{"formula": "*SiClF3 → *SiF3 + *Cl on t-WSi2(112) (tetragonal phase, Si-terminated)", "xc": "RPBE//rev-vdW-DF2", "remark": "the reactant is unbound in this method, so this means little", "activation energy from the adsorbed reactant [eV]": 0.69}
{"formula": "Si-terminated CoSi2(111) surface with one Si atom at 1.5 Å depth replaced by Cl", "xc": "r²SCAN+rVV10 on rescaled rev-vdW-DF2 geometries", "remark": "the same calculation in rev-vdW-DF2 missed its lab check on pure metals; the thin clean slab is slightly more stable with its upper planes slid; metastable, as the impurity lies over 1 eV lower away from the site", "Cl_Si defect formation energy with chemical potentials fixed by gas-phase HCl minus ½ H2 for Cl and the elemental solid for Si [eV]": 3.48, "segregation energy ΔE_seg referenced to a like site 6.1 Å beneath the surface (negative values favour this site) [eV]": -0.10}
{"formula": "bare W(110)", "case": "reaction [I]* + MoCl5 → Cl* + [I]MoCl4* at a full inhibitor layer of iodoethane (bound by EtI → C2H4* + I* + ½ H2; 2.7 per nm²), 1.48 nm² cell, gas at 10 Pa", "xc": "transition-state theory on optB88-vdW//r²SCAN+rVV10", "remark": "not checked against measurements; the adsorbed precursor is ionized, so this holds only at about one per cell; the product can fall back, so it assumes a further step that takes 1 s; with estimated vibrations", "log10 of the net rate per site in s⁻¹ at 250 °C, ignoring competing reactions": -4.4, "log10 of the net rate per site in s⁻¹ at 400 °C, ignoring competing reactions": -5.9, "log10 of the net rate per site in s⁻¹ at 550 °C, ignoring competing reactions": -7.5}
{"formula": "α-Si3N4", "case": "Zr_{Si} center, substitutional on Wyckoff letter c (multiplicity 6), nitrogen coordination number 4, mean neighbour distance 1.74 Å", "xc": "r²SCAN with HSE06 band edges", "remark": "less sure for a partly filled d or f shell; a charge may not be stable; an unsure finite-size correction; the carriers may be the host's own; the host's gap may be too narrow", "transition level (4−/3−) above Ev [eV]": 5.85, "transition level (4−/3−) below Ec [eV]": 0.29}